Simulation summary

r2SCAN + harmonic transition-state theory predicts that an O vacancy near the SiO₂/Si(001) interface (model 3) (0.9 Å into the Si from interface 1, total charge +1, reaction: Si-H-Si → Si-Si + H on a nearby anion) (remark: one path at one site in one model; only H's modes are counted; no tunnelling; not checked against measurements) has a factor by which the forward reaction is faster with hydrogen than with deuterium at 125 °C of 1.7, a factor by which the forward reaction is faster with hydrogen than with deuterium at 400 °C of 1.5, a KIE (kH/kD) of the reverse reaction at 125 °C of 5.5 and a KIE (kH/kD) of the reverse reaction at 400 °C of 2.8. r2SCAN + harmonic transition-state theory gives V_O near the GeO₂/Ge(001) interface (2.1 Å into the amorphous GeO2 from interface 1, total charge 0, reaction: Ge-Ge + HF → Ge-F + H-Ge) (remark: one path at one site in one model; the reactants have a lower arrangement; only H's modes are counted; no tunnelling; not checked against measurements) a factor by which the forward reaction is faster with hydrogen than with deuterium at 125 °C of 3.8 and a factor by which the forward reaction is faster with hydrogen than with deuterium at 400 °C of 2.3.